DFT results

## sapphire (alumina), selenium substituting for oxygen, charge +1, spin 1/2, about C2 symmetry, nucleus: Al with 6 O at 1.85 to 2.04 Å, 4.74 Å from the atom with the most spin, mean of 2 alike
r2SCAN on HSE06 geometries results
remark: this charge is never the stable one; the isotropic part lacks core polarization
isotropic ²⁷Al hyperfine coupling a: 5.92 MHz
axial ²⁷Al hyperfine coupling b (A∥ = a + 2b): 1.27 MHz

## wurtzite AlN (P63mc), Ir on Al's site, charge +1, spin 1/2, about C1 symmetry, nucleus: Al with 4 N at 1.88 to 1.89 Å, 3.23 Å from the atom with the most spin
PBEsol on HSE06 geometries results
remark: the isotropic part lacks core polarization
isotropic ²⁷Al hyperfine coupling a: 26.5 MHz
axial ²⁷Al hyperfine coupling b (A∥ = a + 2b): 2.24 MHz

## HfZrO4 (Pc), Al on Hf's site next to Si on Hf's site, polar orthorhombic phase, Hf and Zr in alternate (001) planes, charge 0, spin 1/2, about C1 symmetry, nucleus: Al with 6 O at 1.83 to 2.08 Å, part of the defect, 1.83 Å from the atom with the most spin
DD-PBE0 on HSE06 geometries results
remark: a lower, rearranged state exists; the isotropic part lacks core polarization
isotropic ²⁷Al hyperfine coupling a: -28.8 MHz
axial ²⁷Al hyperfine coupling b (A∥ = a + 2b): 1.40 MHz

## Si2N2O (Cmc21), Al on Si's site next to Al on Si's site, charge +1, spin 3/2, about C1 symmetry, nucleus: Al with 1 O at 1.68 Å and 3 N at 1.80 to 1.90 Å, part of the defect, 1.86 Å from the atom with the most spin
PBEsol on HSE06 geometries results
remark: not a gapped ground state in this method; the isotropic part lacks core polarization
isotropic ²⁷Al hyperfine coupling a: -10.8 MHz
axial ²⁷Al hyperfine coupling b (A∥ = a + 2b): 0.22 MHz

## baddeleyite-type hafnium oxide, defect pair of aluminum substituting for hafnium and scandium substituting for hafnium, charge -1, spin 1/2, about C1 symmetry, nucleus: Al with 6 O at 1.84 to 2.18 Å, part of the defect, 1.87 Å from the atom with the most spin
PBEsol on HSE06 geometries results
remark: this charge is never the stable one; the isotropic part lacks core polarization
isotropic ²⁷Al hyperfine coupling a: -13.7 MHz
axial ²⁷Al hyperfine coupling b (A∥ = a + 2b): 0.87 MHz

## HfSiO4 (I41/amd), Al on Si's site next to P on Si's site, charge -1, spin 1/2, about C1 symmetry, nucleus: Al with 4 O at 1.72 to 1.73 Å, part of the defect, 3.75 Å from the atom with the most spin
DFT-HSE06 results
remark: this charge is never the stable one; the isotropic part lacks core polarization
isotropic ²⁷Al hyperfine coupling a: -0.18 MHz
axial ²⁷Al hyperfine coupling b (A∥ = a + 2b): 0.25 MHz

## monoclinic ZrO2 (P21/c), Al on Zr's site next to interstitial F, charge -1, spin 1/2, about C1 symmetry, nucleus: Al with 5 O at 1.83 to 2.14 Å, part of the defect, 3.62 Å from the atom with the most spin
r2SCAN on HSE06 geometries results
remark: this charge is never the stable one; the isotropic part lacks core polarization
isotropic ²⁷Al hyperfine coupling a: -0.24 MHz
axial ²⁷Al hyperfine coupling b (A∥ = a + 2b): 0.30 MHz

## α-quartz silica, defect pair of aluminum substituting for silicon and a potassium interstitial, charge +1, spin 1/2, about C1 symmetry, nucleus: Al with 4 O at 1.68 to 1.79 Å, part of the defect, 1.79 Å from the atom with the most spin
DD-PBE0 on HSE06 geometries results
remark: HSE06, which gave the structure, may spread the hole too far; the isotropic part lacks core polarization
isotropic ²⁷Al hyperfine coupling a: -32.8 MHz
axial ²⁷Al hyperfine coupling b (A∥ = a + 2b): -0.59 MHz